DFT results

* bare W(110) slab, surface W atom (bonded to 10 W, and to O and C of the adsorbate; 0.1 Å above the adsorbate-free surface's top heavy atom; one of 5 alike) beside the adsorbed product of the step W(CO)5* → W(CO)4* + CO* (earlier: W(CO)6 dissociates at its bond to CO), coverage 0.88 per nm²: r²SCAN+rVV10 (remark: the product may have lower forms) minimum W–W bond length 2.63 Å, longest W–W bond 3.30 Å, d(W–O_ads) 2.09 Å, d(W–C_ads) 2.28 Å